Computed values

- TaMnIrPt (Pmmm), (001) surface, ending in TaIr over MnPt and, on the other side, ending in MnPt over TaIr: r2SCAN γ_avg 2.48 J/m^2, average of the principal surface stresses (mean of both faces, tension positive) 5.1 N/m
- AgIr2Mg3Y3 (P-62m, #189), (0001) slab, Mg3Ir2-terminated, with Y3Ag beneath and, on the other side, Y3Ag-terminated, with Mg3Ir2 beneath: r2SCAN γ_avg 1.16 J/m^2, average of the principal surface stresses (mean of both faces, tension positive) 0.7 N/m
- ZnHgMg2S4 (I-42m, #121), (110) slab, S-terminated, with 2 Mg beneath and, on the other side, HgZnS2-terminated, with S beneath: r2SCAN γ_avg 0.52 J/m^2, average of the principal surface stresses (mean of both faces, tension positive) 0.1 N/m
- Ga3Fe3Mn2 (Pmmm, #47), (010) slab, Fe2Ga2-terminated, with Mn2FeGa beneath and, on the other side, Mn2FeGa-terminated, with Fe2Ga2 beneath: r2SCAN γ_avg 1.67 J/m^2, average of the principal surface stresses (mean of both faces, tension positive) 2.1 N/m
- Ga2Fe6B (P-62m, #189), (0001) slab, Fe3Ga2-terminated, with Fe3B beneath and, on the other side, Fe3B-terminated, with Fe3Ga2 beneath: r2SCAN γ_avg 2.22 J/m^2, average of the principal surface stresses (mean of both faces, tension positive) 0.9 N/m
- AlZnPSe (R3m, #160), (01-18) slab, AlZnPSe-terminated, with AlZnPSe beneath: r2SCAN γ_avg 0.73 J/m^2, unoccupied surface-state depth (E_c − E_ss) 0.37 eV, average of the principal surface stresses (mean of both faces, tension positive) 0.4 N/m
- Pd2NdO4 (I4_1/a, #88), (101) slab, O-terminated, with NdO beneath and, on the other side, O-terminated, with O and 3 Pd beneath: r2SCAN γ_avg 1.46 J/m^2, average of the principal surface stresses (mean of both faces, tension positive) 0.3 N/m
- FeMn2Ge (F-43m, #216), (111) slab, terminated by half a plane of Mn, with Ge beneath and, on the other side, terminated by half a plane of Mn, with Mn and Fe beneath: r2SCAN γ_avg 1.62 J/m^2, average of the principal surface stresses (mean of both faces, tension positive) 1.5 N/m